According to DFT (r2SCAN), NaNbS2 (space group P63/mmc) has an elastic constant (C11) of 176 GPa, an elastic constant (C12) of 54.1 GPa, an elastic constant (C13) of 37.1 GPa, an elastic constant (C33) of 148 GPa and an elastic constant (C44) of 45.9 GPa.

According to r²SCAN+rVV10, La7Br12Cl (space group R-3) has an elastic constant (C15) of -3.9 GPa.

According to DFT (r2SCAN), Co2As (space group Amm2) has an elastic constant (C44) of 64.5 GPa, an elastic constant (C55) of 73.8 GPa and an elastic constant (C66) of 68.2 GPa.

According to DFT (r2SCAN), La3Mg7Zn4 (space group C2/m) has an elastic constant (C11) of 84.4 GPa, an elastic constant (C12) of 16.9 GPa, an elastic constant (C13) of 34.1 GPa, an elastic constant (C22) of 92.2 GPa, an elastic constant (C23) of 38.5 GPa and an elastic constant (C33) of 65.4 GPa.

At the r²SCAN+rVV10 level, C10H7BF2N2O2 (space group P-1) shows an elastic constant (C24) of -2.3 GPa, an elastic constant (C25) of 1.1 GPa, an elastic constant (C26) of 2.7 GPa, an elastic constant (C34) of -4.9 GPa, an elastic constant (C35) of 6.1 GPa and an elastic constant (C36) of -0.1 GPa.

At the DFT (r2SCAN) level, WSb2O6 (space group P-1) shows an elastic constant (C24) of 2.6 GPa, an elastic constant (C25) of 1.3 GPa, an elastic constant (C26) of 11.5 GPa, an elastic constant (C34) of -5.7 GPa, an elastic constant (C35) of -2.7 GPa and an elastic constant (C36) of -12.7 GPa.

At the DFT (r2SCAN) level, PtGeSi (space group P21/c) shows an elastic constant (C46) of -10.7 GPa.

According to DFT (r2SCAN), CaIrIn2 (space group Cmcm) has an elastic constant (C11) of 102 GPa, an elastic constant (C12) of 55.8 GPa, an elastic constant (C13) of 88.0 GPa, an elastic constant (C22) of 99.6 GPa, an elastic constant (C23) of 50.6 GPa and an elastic constant (C33) of 108 GPa.